Calculated properties

When L12-ordered PtFe3 is calculated with r²SCAN, the magnetic moment is 2.3 μB per atom. Measurements on it find a saturation moment per atom of 2.2 μB (Cu3Au (L1_2) type, ordered, extrapolated to 0 K, magnetization).